Simulation summary

HSE06+D3 predicts that an atomically thin sheet of ordered Hf0.25Zr0.25Ti0.5S2 (No. 12) (1 layer) has an energy of cleavage of 0.3 J/m².
r2SCAN+rVV10 gives an atomically thin sheet of orthorhombic GeS (No. 62) (1 layer) an energy of cleavage of 0.5 J/m².
LDA predicts that an atomically thin sheet of PtPdSe4 (No. 12) (2 layers) has an energy of cleavage of 0.6 J/m².
rVV10 gives an atomically thin sheet of TaMoS3Te (No. 10) (3 layers) an energy of cleavage of 0.5 J/m².
r2SCAN+rVV10 predicts that a sheet of SnFBr (P21/m) (1 layer) has an energy of cleavage of 0.5 J/m².
r2SCAN+rVV10 predicts that an atomically thin sheet of ZrMoTe4 (No. 8) (2 layers) has an energy of cleavage of 0.4 J/m².
rVV10 predicts that an atomically thin sheet of ZrSn2S2Se4 (No. 8) (1 layer) has an energy of cleavage of 0.4 J/m².
HSE06+D3 predicts that a sheet of HgBr2 (P-3m1) (4 layers) has an energy of cleavage of 0.2 J/m².
rVV10 gives an atomically thin sheet of Hf2TiS5Se (No. 8) (1 layer) an energy of cleavage of 0.4 J/m².
rev-vdW-DF2 predicts that a sheet of CdGeBr4 (C2/m) (1 layer) has an energy of cleavage of 0.2 J/m².
rVV10 predicts that an atomically thin sheet of ZrPt2S6 (No. 12) (1 layer) has an energy of cleavage of 0.4 J/m².
LDA gives an atomically thin sheet of GeP (No. 164) (1 layer) an energy of cleavage of 0.4 J/m².